formula & symmetry & functional & a [Å] & length of lattice vector c [Å] & theoretical density [g/cm3] & nearest-neighbor distance averaged over all atoms [Å] \\
\hline
Co$_{2}$Cu & I4/mcm & DFT-PBEsol & 5.512 & 4.476 & 8.861 & 2.221 \\